Computed values

Compound  Space group  Functional  Distance to the next valence band [eV]
Bi$_{2}$Ba$_{6}$SbAs  No. 14  r2SCAN+rVV10  0.00
Rb4NaH5  R-3m  r2SCAN  0.02
TlNbAs$_{2}$O$_{8}$  No. 164  r2SCAN  0.14
C$_{16}$H$_{14}$CuIN$_{2}$S$_{3}$  No. 2  r2SCAN+rVV10  0.04
AcLiOBr$_{2}$  No. 129  r2SCAN  0.00
GaAsO$_{4}$  No. 63  r2SCAN  0.18
Ni$_{3}$Fr$_{2}$S$_{4}$  No. 69  r2SCAN+rVV10  0.02
Sr4BiTe2Br  I4/mmm  r2SCAN+rVV10  0.00